Crystal; Space group; Functional; Magnetic moment [μB per atom]
RhScSi; No. 62; r2SCAN+rVV10; 0.00
Hf3SrRa2O9; No. 69; r²SCAN; 0.00